Simulation summary

compound & symmetry & theory & avg. NN distance at the S site (3 neighbors) [Å] \\
\hline
InS & C2/m, monoclinic & r2SCAN+D3(BJ) & 2.538 \\
Zr$_{3}$TiP$_{2}$S$_{4}$ & Pm, monoclinic & r2SCAN+D3(BJ) & 2.529 \\